At the PBE0-D3(BJ)/SMD//B3LYP-D4 level, the NH3-promoted cleavage of the Si–F bond by H2O in aqueous Si(OSiH3)3–F (a model cluster for fluorinated SiO2) (associative attack at 1 molar etchant, with 3 more water molecules included explicitly) (remark: this method missed its lab check; the change with temperature is unreliable) shows a per-bond log10 TST rate (rate in s⁻¹) for 1 M etchant at T = 80 °C of 3.4.

According to rev-vdW-DF2, SiHCl3 on the clean Ta-terminated (0001) surface of θ-TaN (1.12 intact molecules per nm²) (remark: the surface is metastable, as it has a lower form; at best metastable, as a reacted form is lower in r2SCAN+rVV10) has a shortest Cl-Ta bond length between adsorbate and surface of 2.72 Å.

According to RPBE//rev-vdW-DF2, the reaction cyclo[CCCH2CH2CCHCHCH2]* + O* → cyclo[CCCH2CHCCHCHCH2]* + OH* on Rh(211) (remark: not checked against measurements) has a ΔEr (each adsorbed species calculated separately) of -0.15 eV.

According to LAK on r2SCAN geometries, a Ga atom (bonded to 4 O; 3.39 Å from the defect) at an O vacancy holding one H (charge -1; as H on metal; the missing O was bonded to 1 Ga and 2 Zn; nearest metals Ga at 1.8 Å, Zn at 2.3 Å, Zn at 2.7 Å, In at 3.1 Å and Ga at 3.8 Å) in amorphous InGaZnO4 of low density (4.75 g/cm³) (remark: such values missed their lab check; a learned potential made the glass; metals trap two of the electrons, and in HSE06 such forms are almost never as stable as charge +1) has a gallium-71 quadrupolar coupling C_Q of -24.7 MHz.

At the r2SCAN ΔSCF on r2SCAN+rVV10 geometries level, a surface Al atom (bonded to 5 O, and to O of the adsorbate; 0.9 Å below the adsorbate-free surface's top heavy atom) beside the adsorbed product of the step OH* + CF3COOH → O2CCF3* + H2O on hydroxylated alpha-phase Al2O3 (0001) with 15.3 × 10¹⁴ bridging OH groups per cm² (θ = 0.73 nm⁻²) (remark: its lab check passed, but had no case like this; the product may have lower forms) shows an Al 2p3/2 core-level shift with respect to the substrate line of 0.26 eV, an Al 2p3/2 initial-state shift vs. the substrate line of 0.08 eV and a final-state (screening) contribution to the Al 2p3/2 binding energy shift from the substrate line of 0.18 eV.

At the r²SCAN level, Ni at the coincidence interface of Cu(111) with bcc Ta(110) (substituting on the most open Cu site, one solute atom per 0.78 nm², matched at 14:10 surface cells, rotated by 10.2°, Ta strained by 3.1% and -2.7%) (remark: not checked against measurements; an idealized interface, with no sites tried inside the Ta) shows an E_seg vs. substitutional solute in bulk Cu (E_seg < 0: segregation favored) of -0.29 eV.

According to GGA-PBEsol, randomly placed Ge atoms on Si sites in TiSi2 (space group Fddd) (11.9 per 100 lattice sites, or 18% of the Si sites) has a shortest Ge–Ge distance of 2.58 Å, a minimum interatomic distance r_min for Ge-Ti pairs of 2.54 Å, a minimum interatomic distance r_min for Ge-Si pairs of 2.53 Å, a shortest Ti–Ti distance of 3.15 Å, a minimum interatomic distance r_min for Ti-Si pairs of 2.52 Å and a shortest Si–Si distance of 2.47 Å.

At the ωB97M-V//ωB97X-D3(BJ) level, gaseous Hf(SH)3 (name: tris(sulfanyl)hafnium) (remark: not checked against measurements) shows a vertical IP of 7.33 eV, an IE_ad of 6.98 eV, an electron affinity (vertical) of 1.12 eV, an electron affinity (adiabatic, anion rearranged) of 3.53 eV and an E(neutral) − E(anion) at the rearranged anion geometry of 4.48 eV.

At the r2SCAN-D4//ωB97X-D3(BJ) level, the gas-phase ion-pair formation e⁻ + SiMe(OEt)3 → Si(OEt)3⁺ + CH3⁻ + e⁻ (remark: not checked against measurements) shows a thermochemical threshold Eth(0 K) of 9.84 eV.

According to r2SCAN+rVV10, the reaction O-H* + InCl3 → O-InCl2* + HCl (first ligand exchange) on hydroxylated rutile SnO2(110), with 4.7 terminal OH and 4.7 bridging OH per nm² (1.29 nm² cell) (remark: other bonds change too; sensitive to the slab's thickness) has a ZPE contribution to the surface reaction barrier Ea, referenced to the adsorbed reactant of -0.11 eV, a ZPE correction to the apparent activation barrier, measured from the separated reactants of -0.10 eV and a ZPE(separated products) − ZPE(separated reactants) of -0.11 eV.

According to PBEsol on r2SCAN geometries, an additional ruthenium atom in the amorphous AlN matrix (midgap Fermi level) (remark: not checked against measurements; a learned potential made the glass) has a most stable charge state of 0.00 e.

At the LAK on r2SCAN geometries level, an O atom (bonded to 4 In; 3.03 Å from the defect) (the higher in coupling of 2 such) at an O vacancy holding one H (charge +1; as H on metal; the missing O was bonded to 3 In and 1 Zn; nearest metals In at 2.0 Å, Zn at 2.5 Å, In at 2.6 Å, In at 2.8 Å and In at 3.0 Å) in a-InZnO (In:Zn = 5:1) (remark: such values missed their lab check; a learned potential made the glass) shows an electric quadrupole coupling constant C_Q of the O-17 nucleus of 2.15 MHz.